compound & space group & theory & E_form [eV/atom] \\
\hline
UCs2I6 & Fm-3m, #225 & MS-B86bl & -1.20 \\
SnNi2Sb & Amm2, #38 & PBEsol & -0.22 \\